## Be(HCO₃)₂ in No. 15
HSE06 results
calculated E_gap: 7.81 eV

## Bi2Ge3O9 in P63/m
HSE06 results
calculated E_gap: 4.53 eV

## Ir2Ga in C2/m
r²SCAN results
calculated E_gap: 0.00 eV

## Li₂Sr₃(O₂)₄ in No. 12
HSE06 results
calculated E_gap: 5.03 eV

## LiCa3AlAs2S2 in P2/m
r²SCAN+rVV10 results
calculated E_gap: 1.30 eV

## IrCu in R-3m
r²SCAN results
calculated E_gap: 0.00 eV

## elpasolite Rb₂NaGaF₆
r²SCAN results
calculated E_gap: 7.27 eV

## La2Ta2O7Br2 in C2/m
HSE06 results
calculated E_gap: 3.64 eV